{"formula": "Ga2Fe5Mn", "sg": "I4/mmm, no. 139", "xc": "DFT-PBEsol", "theoretical density [g/cm3]": 8.529, "mean NN distance [angstrom]": 2.454, "length of lattice vector a [angstrom]": 4.193, "c lattice constant [angstrom]": 10.49, "average distance from the Fe site to the atoms in its nearest-neighbour shell [angstrom]": 2.610}
{"formula": "CrVP", "sg": "P-62m, no. 189", "xc": "DFT-r2SCAN", "theoretical density [g/cm3]": 6.290, "mean NN distance [angstrom]": 2.344, "length of lattice vector a [angstrom]": 6.239, "c lattice constant [angstrom]": 3.146, "mean distance between the vanadium site and the 11 closest atoms [angstrom]": 2.590}
{"formula": "TiGe", "sg": "P4/mmm, no. 123", "measured": "TiGe (orthorhombic, Pmm2): density = 5.86 g/cm³", "xc": "DFT-r2SCAN", "theoretical density [g/cm3]": 6.376, "mean NN distance [angstrom]": 2.783, "length of lattice vector a [angstrom]": 2.871, "c lattice constant [angstrom]": 3.808, "mean distance between the germanium site and the 12 closest atoms [angstrom]": 2.812}
{"formula": "Rh2MnGa", "sg": "Fm-3m", "xc": "DFT-PBEsol", "theoretical density [g/cm3]": 10.22, "mean NN distance [angstrom]": 2.593, "length of lattice vector a [angstrom]": 5.989, "mean distance between the rhodium site and the 8 closest atoms [angstrom]": 2.593}
{"formula": "C8H18N2Se4", "sg": "C2/m, no. 12", "xc": "r2SCAN+D3(BJ)", "theoretical density [g/cm3]": 2.035, "mean NN distance [angstrom]": 1.202, "length of lattice vector a [angstrom]": 14.74, "lattice parameter b [angstrom]": 7.321, "c lattice constant [angstrom]": 6.942, "β (conventional cell) [°]": 93.53}
{"formula": "VMg2Sb3", "sg": "Cmcm, no. 63", "xc": "DFT-r2SCAN", "remark": "doubtful: a missing or small moment may come from starting with too little spin, or none", "theoretical density [g/cm3]": 4.777, "mean NN distance [angstrom]": 2.658, "length of lattice vector a [angstrom]": 12.54, "lattice parameter b [angstrom]": 8.822, "c lattice constant [angstrom]": 5.843, "mean distance between the vanadium site and the 4 closest atoms [angstrom]": 2.542}
{"formula": "Bi2CoBa", "sg": "Cmcm, no. 63", "xc": "DFT-PBEsol", "theoretical density [g/cm3]": 9.258, "mean NN distance [angstrom]": 2.827, "length of lattice vector a [angstrom]": 4.871, "lattice parameter b [angstrom]": 18.44, "c lattice constant [angstrom]": 4.906, "mean distance between the cobalt site and the 5 closest atoms [angstrom]": 2.642}
{"formula": "GeAs2Te4", "sg": "R3m", "case": "R3m order with 20% unlike pairs", "measured": "GeAs2Te4 (trigonal, R-3m): density = 6.26 g/cm³ (X-ray density)", "xc": "r2SCAN+rVV10", "theoretical density [g/cm3]": 6.204, "mean NN distance [angstrom]": 2.840}
{"formula": "C7H9NO2Se", "sg": "P1, no. 1", "xc": "r2SCAN+D3(BJ)", "theoretical density [g/cm3]": 1.859, "mean NN distance [angstrom]": 1.187, "length of lattice vector a [angstrom]": 5.084, "lattice parameter b [angstrom]": 8.276, "c lattice constant [angstrom]": 9.849, "mean distance between the selenium site and the 4 closest atoms [angstrom]": 1.737}
{"formula": "InFe7N2", "sg": "Fm-3m, no. 225", "case": "ε_biax = +0.75% in the (001) plane", "xc": "DFT-PBEsol", "theoretical density [g/cm3]": 8.244, "mean NN distance [angstrom]": 2.039, "shortest In–neighbor distance in the first coordination shell [angstrom]": 2.664, "largest In–ligand distance in the first coordination shell [angstrom]": 2.679, "strain component in the direction normal to (001) [%]": -0.429}
{"formula": "B2 CoFe", "sg": "Pm-3m", "case": "+3% biaxial strain in the (110) plane", "measured": "unstrained CoFe (wairauite, Pm-3m): density = 8.23 g/cm³ (calculated from X-ray cell)", "xc": "DFT-PBEsol", "theoretical density [g/cm3]": 8.378, "mean NN distance [angstrom]": 2.413, "shortest Co–neighbor distance in the first coordination shell [angstrom]": 2.413, "largest Co–ligand distance in the first coordination shell [angstrom]": 2.497, "strain component in the direction normal to (110) [%]": -2.215}
{"formula": "TlAg4Sc5", "sg": "P4/mmm, no. 123", "xc": "DFT-r2SCAN", "theoretical density [g/cm3]": 6.956, "mean NN distance [angstrom]": 2.971, "length of lattice vector a [angstrom]": 3.443, "c lattice constant [angstrom]": 17.33, "mean distance between the thallium site and the 8 closest atoms [angstrom]": 3.105}
{"formula": "PdCuRu10", "sg": "P-6m2, no. 187", "xc": "DFT-PBEsol", "theoretical density [g/cm3]": 12.27, "mean NN distance [angstrom]": 2.601, "length of lattice vector a [angstrom]": 2.688, "c lattice constant [angstrom]": 25.55, "mean distance between the ruthenium site and the 12 closest atoms [angstrom]": 2.656}
{"formula": "AgPd2Zn", "sg": "P4/mmm", "case": "started as Cmmm", "xc": "DFT-r2SCAN", "theoretical density [g/cm3]": 10.63, "mean NN distance [angstrom]": 2.695, "length of lattice vector a [angstrom]": 4.397, "c lattice constant [angstrom]": 3.119, "minimum nearest-neighbour distance for Pd [angstrom]": 2.695}
{"formula": "Al3Ti3CN5", "sg": "P3m1, no. 156", "xc": "DFT-r2SCAN", "theoretical density [g/cm3]": 4.674, "mean NN distance [angstrom]": 2.066, "length of lattice vector a [angstrom]": 2.946, "c lattice constant [angstrom]": 14.49, "mean distance between the aluminum site and the 6 closest atoms [angstrom]": 2.066}
{"formula": "ordered NaBr0.5I0.5", "sg": "P4/mmm, no. 123", "case": "67% unlike-species pairs, P2/m ordering", "xc": "DFT-HSE06", "theoretical density [g/cm3]": 3.433, "mean NN distance [angstrom]": 3.121}
{"formula": "Pd7Ge3Si", "sg": "P-6m2, no. 187", "xc": "DFT-PBEsol", "theoretical density [g/cm3]": 9.912, "mean NN distance [angstrom]": 2.542, "length of lattice vector a [angstrom]": 4.153, "c lattice constant [angstrom]": 11.11, "average distance from the Pd site to the atoms in its nearest-neighbour shell [angstrom]": 2.738}
{"formula": "Mg7S5SeTe", "sg": "R3m, no. 160", "xc": "DFT-r2SCAN", "theoretical density [g/cm3]": 2.603, "mean NN distance [angstrom]": 2.477, "length of lattice vector a [angstrom]": 4.117, "c lattice constant [angstrom]": 70.02, "mean distance between the magnesium site and the 4 closest atoms [angstrom]": 2.519}
{"formula": "Ga3NiSr", "sg": "I4mm, no. 107", "xc": "DFT-r2SCAN", "theoretical density [g/cm3]": 6.171, "mean NN distance [angstrom]": 2.571, "length of lattice vector a [angstrom]": 4.294, "c lattice constant [angstrom]": 10.38, "average distance from the Ga site to the atoms in its nearest-neighbour shell [angstrom]": 2.419}
{"formula": "In2B2PAsSb2", "sg": "Amm2", "xc": "DFT-r2SCAN", "theoretical density [g/cm3]": 5.553, "mean NN distance [angstrom]": 2.231, "length of lattice vector a [angstrom]": 4.000, "lattice parameter b [angstrom]": 6.582, "c lattice constant [angstrom]": 13.65, "mean distance between the boron site and the 4 closest atoms [angstrom]": 2.188}
{"formula": "Tl5ScLu4", "sg": "P4/mmm, no. 123", "xc": "DFT-r2SCAN", "theoretical density [g/cm3]": 11.77, "mean NN distance [angstrom]": 3.205, "length of lattice vector a [angstrom]": 3.455, "c lattice constant [angstrom]": 20.88, "mean distance between the thallium site and the 12 closest atoms [angstrom]": 3.295}
{"formula": "Pd3NiCo2", "sg": "P3m1, no. 156", "xc": "DFT-PBEsol", "theoretical density [g/cm3]": 10.78, "mean NN distance [angstrom]": 2.524, "length of lattice vector a [angstrom]": 2.645, "c lattice constant [angstrom]": 12.60, "mean distance between the palladium site and the 12 closest atoms [angstrom]": 2.656}
{"formula": "Mo2NbS4", "sg": "C2/m, no. 12", "xc": "DFT-r2SCAN", "theoretical density [g/cm3]": 5.849, "mean NN distance [angstrom]": 2.432, "length of lattice vector a [angstrom]": 13.39, "lattice parameter b [angstrom]": 3.166, "c lattice constant [angstrom]": 6.021, "β (conventional cell) [°]": 113.3}
{"formula": "ordered YP0.2As0.8", "sg": "Immm, no. 71", "xc": "DFT-r2SCAN", "theoretical density [g/cm3]": 5.290, "mean NN distance [angstrom]": 2.886, "length of lattice vector a [angstrom]": 4.097, "lattice parameter b [angstrom]": 5.797, "c lattice constant [angstrom]": 20.49, "mean distance between the yttrium site and the 6 closest atoms [angstrom]": 2.898}
{"formula": "Sr3Cr2N8", "sg": "R-3m", "xc": "DFT-r2SCAN", "theoretical density [g/cm3]": 4.009, "mean NN distance [angstrom]": 1.931, "length of lattice vector a [angstrom]": 5.702, "c lattice constant [angstrom]": 21.14, "average distance from the N site to the atoms in its nearest-neighbour shell [angstrom]": 1.722}
{"formula": "ordered Ca3As1.5P0.5", "sg": "Cm, no. 8", "xc": "DFT-PBEsol", "theoretical density [g/cm3]": 3.076, "mean NN distance [angstrom]": 2.900, "length of lattice vector a [angstrom]": 15.80, "lattice parameter b [angstrom]": 4.794, "c lattice constant [angstrom]": 8.313, "β (conventional cell) [°]": 121.7}
{"formula": "NbSiC2", "sg": "R3m, no. 160", "xc": "DFT-r2SCAN", "theoretical density [g/cm3]": 4.897, "mean NN distance [angstrom]": 1.960, "length of lattice vector a [angstrom]": 3.201, "c lattice constant [angstrom]": 16.62, "mean distance between the niobium site and the 4 closest atoms [angstrom]": 2.082}
{"formula": "AlIn3Se4", "sg": "Cm", "case": "P1 order with 0% unlike pairs", "xc": "HSE06+D3", "theoretical density [g/cm3]": 4.931, "mean NN distance [angstrom]": 2.543, "length of lattice vector a [angstrom]": 13.71, "lattice parameter b [angstrom]": 7.917, "c lattice constant [angstrom]": 8.845, "β (conventional cell) [°]": 105.3}
{"formula": "Cd3PbS3Se", "sg": "Amm2", "xc": "DFT-PBEsol", "theoretical density [g/cm3]": 5.344, "mean NN distance [angstrom]": 2.575, "length of lattice vector a [angstrom]": 4.223, "lattice parameter b [angstrom]": 8.852, "c lattice constant [angstrom]": 11.96, "mean distance between the lead site and the 4 closest atoms [angstrom]": 2.792}
{"formula": "Lu3C2", "sg": "P-3m1, no. 164", "xc": "DFT-r2SCAN", "theoretical density [g/cm3]": 9.613, "mean NN distance [angstrom]": 2.353, "length of lattice vector a [angstrom]": 3.513, "c lattice constant [angstrom]": 8.871, "average distance from the Lu site to the atoms in its nearest-neighbour shell [angstrom]": 2.424}
{"formula": "PdSiSe", "sg": "Pca2_1, no. 29", "xc": "DFT-r2SCAN", "theoretical density [g/cm3]": 6.609, "mean NN distance [angstrom]": 2.366, "length of lattice vector a [angstrom]": 5.961, "lattice parameter b [angstrom]": 6.101, "c lattice constant [angstrom]": 5.900, "mean distance between the selenium site and the 4 closest atoms [angstrom]": 2.544}
{"formula": "Au2Pb", "sg": "Fd-3m", "case": "-1% biaxial strain in the (001) plane", "xc": "DFT-r2SCAN", "theoretical density [g/cm3]": 15.46, "mean NN distance [angstrom]": 2.980, "shortest Pb–neighbor distance in the first coordination shell [angstrom]": 3.309, "largest Pb–ligand distance in the first coordination shell [angstrom]": 3.475, "strain component in the direction normal to (001) [%]": 1.253}